Within r²SCAN molecular dynamics, one impact of a neutral 15 eV Ar atom on amorphous Si3N4 with NH2 and NH (rearranged configuration) (incident along the normal, aimed at a point 0.1 Å from the middle of the widest gap between the top atoms, on a line that passes 1.87 Å from H 2.1 Å below the top and 0.54 Å from N 3.1 Å below the top, slab at 0 K, at the moment of the greatest force on the projectile) (remark: one trajectory, not a mean; a learned potential made the glass) is found to have an instantaneous force on the projectile of 14.8 eV/Å, an internuclear distance between the projectile and the closest N atom of 1.88 Å and a projectile position along the inward surface normal, with the highest host atom as zero of 1.65 Å.

One impact of a neutral 15 eV He atom on bare W(100) (incident along the normal, on a line that passes 1.86 Å from W at the top and 1.99 Å from W at the top, slab at 0 K, at the moment of the greatest force on the projectile) was studied in r²SCAN molecular dynamics (remark: one trajectory, not a mean), where its instantaneous force on the projectile equals 45.6 eV/Å, its internuclear distance between the projectile and the closest W atom equals 1.15 Å, its projectile position along the inward surface normal, with the highest host atom as zero equals 1.22 Å and its kinetic energy E_kin of the bombarding particle equals 0.26 eV.

One impact of a neutral 25 eV Cl atom on rearranged form of amorphous SiO2 with F (incident along the normal, on a line that passes 0.56 Å from F 1.4 Å below the top and 0.92 Å from Si 2.3 Å below the top, slab at 0 K, at the moment of the greatest force on the projectile) was studied in r²SCAN molecular dynamics (remark: one trajectory, not a mean; a learned potential made the glass), where its instantaneous force on the projectile equals 25.0 eV/Å, its internuclear distance between the projectile and the closest F atom equals 1.42 Å and its kinetic energy E_kin of the bombarding particle equals 11.83 eV.

One impact of a neutral 25 eV Ar atom on clean Si(100)-p(2×2) (buckled dimers) + 13.5 F/nm² (incident along the normal, on a line that passes 0.72 Å from F 1.0 Å above the top and 1.81 Å from Si 0.2 Å below the top, slab at 0 K, at the moment of the greatest force on the projectile) was studied in r²SCAN molecular dynamics (remark: one trajectory, not a mean), where its instantaneous force on the projectile equals 26.9 eV/Å, its internuclear distance between the projectile and the closest F atom equals 1.58 Å, its projectile position along the inward surface normal, with the highest host atom as zero equals -2.09 Å and its kinetic energy E_kin of the bombarding particle equals 12.90 eV.

One impact of a neutral 14.3 eV Xe atom on bare Pt(111) slab (polar angle of incidence 45°, impact parameters of 1.40 Å and 1.12 Å with respect to two first-layer Pt atoms, surface temperature 0 K, evaluated when the force on the projectile peaks) was studied in r²SCAN molecular dynamics (remark: one trajectory, not a mean), where its instantaneous force on the projectile equals 16.8 eV/Å, its internuclear distance between the projectile and the closest Pt atom equals 2.09 Å, its projectile position along the inward surface normal, with the highest host atom as zero equals -1.57 Å and its kinetic energy E_kin of the bombarding particle equals 7.64 eV.

Within r²SCAN molecular dynamics, one impact of a neutral 14 eV Ar atom on (0001) surface of graphite (polar angle of incidence 45°, impact parameters of 2.00 Å and 1.01 Å with respect to two first-layer C atoms, surface temperature 0 K, evaluated when the force on the projectile peaks) (remark: one trajectory, not a mean) is found to have an instantaneous force on the projectile of 13.4 eV/Å, an internuclear distance between the projectile and the closest C atom of 2.04 Å, a projectile position along the inward surface normal, with the highest host atom as zero of -1.65 Å and a kinetic energy E_kin of the bombarding particle of 6.80 eV.

Within r²SCAN molecular dynamics, one impact of a neutral 15 eV Ar atom on bare monoclinic HfO2(-111) (incident along the normal, aimed at a point 0.1 Å from the highest Hf atom, on a line that passes 1.69 Å from O at the top and 0.10 Å from Hf 0.9 Å below the top, slab at 0 K, at the moment of the greatest force on the projectile) (remark: one trajectory, not a mean) is found to have an instantaneous force on the projectile of 44.5 eV/Å, an internuclear distance between the projectile and the closest Hf atom of 1.71 Å, a projectile position along the inward surface normal, with the highest host atom as zero of -0.75 Å and a kinetic energy E_kin of the bombarding particle of 0.34 eV.

One impact of a neutral 50 eV Ar atom on Si0.5Ge0.5(100)-(2×1), with one Cl on each dimer atom (incident along the normal, aimed at a point 0.1 Å from the middle of the widest gap between the top atoms, on a line that passes 1.85 Å from Ge 1.2 Å below the top and 0.23 Å from Ge 2.5 Å below the top, slab at 0 K, at the moment of the greatest force on the projectile) was studied in r²SCAN molecular dynamics (remark: one trajectory, not a mean), where its instantaneous force on the projectile equals 105.3 eV/Å, its internuclear distance between the projectile and the closest Ge atom equals 1.35 Å and its kinetic energy E_kin of the bombarding particle equals 6.62 eV.

Within r²SCAN molecular dynamics, one impact of a neutral 15 eV Ar atom on bare Ru(0001) slab (incident along the normal, aimed at a point 0.1 Å from the middle of the widest gap between the top atoms, on a line that passes 1.46 Å from Ru at the top and 1.58 Å from Ru at the top, slab at 0 K, at the moment of the greatest force on the projectile) (remark: one trajectory, not a mean) is found to have an instantaneous force on the projectile of 19.4 eV/Å, an internuclear distance between the projectile and the closest Ru atom of 1.83 Å, a projectile position along the inward surface normal, with the highest host atom as zero of -0.94 Å and a kinetic energy E_kin of the bombarding particle of 3.06 eV.